Compound, Symmetry, System, Functional, Remark, Calculated energy gap [eV]
YZrP2, R-3m, -, HSE06, -, 0.00
Ba2S6SnTe, Pmn21, -, HSEsol, -, 1.16
(100) AlBaFSi surface, P4/nmm, 12.6 Å film, HSE06, -, 0.31
FeRu3P4 (iron ruthenium phosphide), C2, -, r2SCAN, -, 0.00
HfCrN (hafnium chromium nitride), P4/nmm, -, HSE03, -, 0.00
CoAl6Ge2 (cobalt aluminum germanide), P-62m, "(10-10) face, 5.7 Å film", HISS, -, 0.00
Nb-W-Co compound NbWCo4, F-43m, -, HISS, -, 0.00
Ta-Nb-Fe compound TaNb4Fe, C2/m, -, HSE06, -, 0.00
Mg-Y-Pd-Al compound Mg2YPd4Al, R-3m, "(11-20) face, 11.3 Å film", HISS, -, 0.00
HgSnBi2, Fm-3m, "(110) surface, 8.1 Å film", r2SCAN, -, 0.00
AsCa2PSn2, P4mm, -, r2SCAN, -, 0.00
RbUAuSe3 (rubidium uranium gold selenide), Cmcm, -, HSE06, doubtful, 1.81
BaBiNiO6Sr, I-4m2, -, r2SCAN, -, 0.00
Ba2BiNSr, P4/mmm, -, PBEsol, -, 0.00
Mn-Fe-Ni compound MnFeNi2, R3m, "(11-20) face, 4.9 Å film", r2SCAN, -, 0.00
Mg-Au-Ag compound Mg2AuAg, -, "(110) surface slab, about 9 Å thick", r2SCAN, -, 0.00